1. amorphous Al2O3 slab terminated by 7.2 F per nm², reaction Hf(NMe2)4 → Hf(NMe2)3* + NMe2* (Hf(NMe2)4 = tetrakis(dimethylamido)hafnium) at a full inhibitor layer of aniline (bound by aniline → aniline*; 0.9 per nm²), 1.11 nm² supercell: ωB97M-V//r2SCAN+rVV10 (remark: not checked against measurements; in the adsorbed product the ligand only bridges to the surface; one patch of a glass that a learned potential made; the slab has a lower form) reaction energy (from the separated reactants to the adsorbed products) -2.13 eV
2. bare C54-phase TiSi2(001), reaction Ru(EtCp)(dmpd) → C14H19Ru* + H* (by C-H scission; Ru(EtCp)(dmpd) = (2,4-dimethylpentadienyl)(ethylcyclopentadienyl)ruthenium), 1.57 nm² supercell: r2SCAN+rVV10 (remark: this method missed its lab check on barriers; a higher saddle may lie on the way; the adsorbed molecule has a nearly broken bond; the slab has a lower form) activation barrier (from the adsorbed state) 0.90 eV
3. bare Ru(0001), reaction imidazole → C3H3N2* + H* (by C-H scission), 1.01 nm² cell, gas at 10 Pa: transition-state theory on optB88-vdW//r2SCAN+rVV10 (remark: r2SCAN+rVV10 missed its lab check on sticking probabilities; a lower path may exist; assumes that the H is carried off) log10 of the net rate per site in s⁻¹, ignoring competing reactions (150 °C) 4.5, log10 of the net rate per site in s⁻¹, ignoring competing reactions (250 °C) 4.4, log10 of the net rate per site in s⁻¹, ignoring competing reactions (350 °C) 4.4, log10 of the net rate per site in s⁻¹, ignoring competing reactions (450 °C) 4.4
4. β-Si3N4(0001) with 6.0 OH and 6.0 NH per nm², carrying the product of O-H* + Ru(acac)2(CO)2 → O-Ru(acac)(CO)2* + Hacac, reaction Ru(acac)(CO)2* + H2 → RuH(CO)2* + Hacac, 1.50 nm² supercell: r2SCAN+rVV10 (remark: the precursor's own reaction is doubtful; the slab has a lower form) zero-point correction to the transition-state energy (relative to the separated reactants) 0.11 eV
5. clean TiN(100), reaction Hf(MeCp)2Me2 → C14H19Hf* + H* (by C-H scission, with the H going to the surface's N; Hf(MeCp)2Me2 = dimethylbis(methylcyclopentadienyl)hafnium), 1.78 nm² supercell: rev-vdW-DF2//r2SCAN+rVV10 (remark: r2SCAN+rVV10 missed its lab check on barriers) activation barrier (from the adsorbed state) 1.17 eV, transition-state energy (relative to the separated reactants) 0.18 eV
6. a-HfO2 with a surface OH coverage of 6.7 per nm², reaction O-[C3H9Si]* + GaMe3 → O-GaMe2* + [C3H9Si]Me (GaMe3 = trimethylgallium) at a full inhibitor layer of (dimethylamino)trimethylsilane (bound by SiMe3(NMe2) + H* → SiC3H9* + C2H7N; 2.5 per nm²), less one molecule per cell,, 1.19 nm² supercell: ωB97M-V//r2SCAN+rVV10 (remark: not checked against measurements; one patch of a glass that a learned potential made) transition-state energy (relative to the separated reactants) 1.27 eV, activation barrier (from the adsorbed state) 2.41 eV, reaction energy (from the separated reactants to the adsorbed products) -0.20 eV, reaction energy (from the separated reactants to the separated products) 0.30 eV
7. native cobalt oxide, modelled as wurtzite CoO(0001) with 5.7 bridging OH/nm², reaction C3H9Si* + H2 → C3H10Si + H* at a full inhibitor layer of (dimethylamino)trimethylsilane (bound by SiMe3(NMe2) + H* → SiC3H9* + C2H7N; 2.8 per nm²), 1.40 nm² periodic slab, gas held at 10 Pa: transition-state theory on optB88-vdW//r2SCAN+rVV10 (remark: r2SCAN+rVV10 missed its lab check on layers' densities and losses; this method nearly closes the oxide's gap; with estimated vibrations) log10 of the net rate per site in s⁻¹, ignoring competing reactions (150 °C) -15.2, log10 of the net rate per site in s⁻¹, ignoring competing reactions (250 °C) -11.7, log10 of the net rate per site in s⁻¹, ignoring competing reactions (350 °C) -9.3, log10 of the net rate per site in s⁻¹, ignoring competing reactions (450 °C) -7.6
8. W (110), bare, reaction WF6 → WF5* + F* at a full inhibitor layer of acetic acid (bound by AcOH → C2H3O2* + ½ H2; 7.4 per nm²), 1.48 nm² periodic slab, gas held at 10 Pa: transition-state theory on rev-vdW-DF2//r2SCAN+rVV10 (remark: not checked against measurements; from a constrained structure, not a true saddle; the inhibitors move aside, over an unknown barrier; the top may be a constrained point on the way into the layer; with estimated vibrations) log10 of the reverse rate constant in s⁻¹ (400 °C) -2.6
9. (2×1)-O/Mo(110) with 1/2 ML of O at 3-fold sites, reaction Ru(tmm)(CO)3 → Ru(tmm)(CO)2* + CO* (Ru(tmm)(CO)3 = tricarbonyl(trimethylenemethane)ruthenium) at a full inhibitor layer of (dimethylamino)trimethylsilane (bound by SiMe3(NMe2) → SiC3H9* + C2H6N*; 1.1 per nm²), less one molecule per cell,, 1.82 nm² periodic slab, gas held at 10 Pa: transition-state theory on optB88-vdW//r2SCAN+rVV10 (remark: not checked against measurements; with estimated vibrations) Arrhenius activation energy of the reaction from the adsorbed state (250 °C) 0.16 eV, log10 of the rate constant of the reaction from the adsorbed state in s⁻¹ (250 °C) 10.8, log10 of the reverse rate constant in s⁻¹ (250 °C) 11.3, log10 of the forward rate per site in s⁻¹, ignoring the reverse reaction (250 °C) 4.0
10. methyl-terminated amorphous SiO2 with residual OH (2.8 Si-CH3 and 1.4 OH per nm²), a model of SiOCH, H2 adsorbed on a full inhibitor layer of butanoic acid (bound by nPrCOOH + OH* → C4H7O2* + H2O; 0.7 per nm²), 1.45 nm² supercell: transition-state theory on r2SCAN+rVV10 (remark: this method missed its lab check on layers' densities and losses; one patch of a glass that a learned potential made; the slab may have a lower form) log10 of the prefactor of molecular desorption in s⁻¹ (250 °C) 12.2, log10 of the rate constant of molecular desorption in s⁻¹ (150 °C) 12.2, log10 of the rate constant of molecular desorption in s⁻¹ (250 °C) 12.2, log10 of the rate constant of molecular desorption in s⁻¹ (350 °C) 12.2, log10 of the rate constant of molecular desorption in s⁻¹ (450 °C) 12.1
11. bare cubic TaN(100), distorted, reaction Ru(chd)(CO)3 → Ru(chd)(CO)2* + CO* (Ru(chd)(CO)3 = tricarbonyl(1,3-cyclohexadiene)ruthenium), 1.54 nm² periodic slab, gas held at 10 Pa: transition-state theory on optB88-vdW//r2SCAN+rVV10 (remark: r2SCAN+rVV10 missed its lab check on sticking probabilities; a structure isn't fully relaxed; its electronic state is in doubt; the ideal slab's distortion is peculiar to this cell; the saddle may be that of another motion) log10 of the rate constant of the reaction from the adsorbed state in s⁻¹ (250 °C) 6.9
12. Co (0001), bare, MoCl5 adsorbed on a full inhibitor layer of trimethoxy(propyl)silane (bound by Si(nPr)(OMe)3 → SiC6H15O3* + ½ H2; 1.4 per nm²), less one molecule per cell,, 1.47 nm² supercell: transition-state theory on rev-vdW-DF2//r2SCAN+rVV10 (remark: not checked against measurements; its electronic state is in doubt; with estimated vibrations) Arrhenius activation energy of molecular desorption (400 °C) 4.12 eV, log10 of the rate constant of molecular desorption in s⁻¹ (250 °C) -21.8, log10 of the rate constant of molecular desorption in s⁻¹ (400 °C) -12.9, log10 of the rate constant of molecular desorption in s⁻¹ (550 °C) -7.3